At the HSE level, triclinic Br3 F3 In1 O3 Sn5 (space group P1) (closely spaced impurity pair) shows a computed widest gap near the Fermi level of 2.408 eV and a computed gap between filled and empty levels of 2.408 eV.

At the GGA-PBEsol level, cubic Cl1 I3 K4 (space group Pm$\bar{3}$m) shows a transverse speed of sound in a polycrystal of 1.508 km/s and an elastic Debye temperature of 145.6 K.

At the GGA-PBEsol level, S substituting for Cl in K4MnCl6 (space group Im-3m) (1 in 18) shows a computed widest gap near the Fermi level of 0.696 eV and a computed gap between filled and empty levels of 0.581 eV.

According to r²SCAN+rVV10, monoclinic Cu1 F6 Ni1 Sr1 (space group C2) has a magnetic moment of 0.33 μB per atom.

At the PET-MAD-S 1.6 (machine-learned potential) level, tetragonal Al4 As3 Ga1 P2 (space group I$\bar{4}$m2) shows an elastic constant C44 of 55.89 GPa, a Poisson's ratio (Hill average) of 0.250, a Vickers hardness (empirical estimate) of 6.495 GPa, a longitudinal speed of sound in a polycrystal of 6.051 km/s, a transverse speed of sound in a polycrystal of 3.494 km/s and an elastic Debye temperature of 412.9 K.

At the r²SCAN level, the (100) face of orthorhombic Ge1 O1 Zr3 (space group Cmcm) (3.5 Å slab) shows a mean distance to the nearest neighbour of 2.249 Å, a distance between the film's outermost nuclei of 2.344 Å and a shortest distance between two atoms of 2.076 Å.

According to TASK, orthorhombic B1 Hf1 (space group Cmcm) has a density of states within about 0.2 eV of the Fermi level of 0.356 states/eV per atom and a mean Fermi velocity of 6.039 10⁵ m/s.

According to r²SCAN, orthorhombic Co2 Ga4 Ta1 Zr11 (space group Amm2) has a density of states within about 0.4 eV of the Fermi level of 0.990 states/eV per atom.

At the r²SCAN level, hexagonal B2 Fe3 Zr1 (space group P6/mmm) shows a density of states within about 0.4 eV of the Fermi level of 0.671 states/eV per atom, a spin polarisation near the Fermi level of -29.80 % and a largest spin moment on one atom of 1.729 μB.

At the HSE12 level, the (11$\bar{2}$0) face of rhombohedral Al5 As2 P2 Sb1 (space group R3m) (6.0 Å slab) shows an electron affinity of 4.82 eV.

At the r²SCAN level, a free-standing 2D crystal of orthorhombic Co1 Nb1 Te2 (space group Cmce) (1L) shows a density of states within about 0.2 eV of the Fermi level of 0.684 states/eV per atom.

At the r²SCAN level, a Sb-for-Mo substitution (Sb$_{\mathrm{Mo}}$) in δ1-MoN (Sb doping level: 25%) shows a density of states within about 0.4 eV of the Fermi level of 0.420 states/eV per atom.

At the r²SCAN level, a Li-for-Cd substitution (Li$_{\mathrm{Cd}}$) in monoclinic Cd1 Na1 Te2 Tl1 (space group C2/m) (1 out of 6) shows a lattice constant a of 18.16 Å, a lattice constant b of 4.786 Å, a lattice constant c of 8.880 Å, a mean distance from the doped site to its 4 nearest neighbours of 2.888 Å and a change in volume per atom of -1.313 %.

According to GGA-PBEsol, Mg substituting for Ni in CaNiN (space group P42/mmc) (1 in 8) has a density of states within about 0.4 eV of the Fermi level of 0.503 states/eV per atom, a spin polarisation near the Fermi level of -11.42 % and a largest spin moment on one atom of 0.412 μB.

According to r²SCAN, the (11$\bar{2}$0) face of hexagonal Bi1 P1 Sc2 (space group P6$_3$/mmc) (3.8 Å slab) has an ionization energy of 5.61 eV.

According to r²SCAN+D3(BJ), Se substituting for Te in Sr2TeI2 (space group P-3m1) (1 in 7) has a substitution energy of -0.55 eV.